Computed values

Compound	Space group	Theory	Remark	Formation energy [eV/atom]
PtCoSe2	R-3m, no. 166	GGA-PBEsol	-	0.06
MgGe2HfO5	P3m1	r²SCAN	doubtful: it includes the strain energy of another functional's geometry	-2.04
BaSbBr	Fmmm, no. 69	GGA-PBE	-	-1.25
LiBi6Se8	R-3, no. 148	GGA-PBEsol	-	-0.32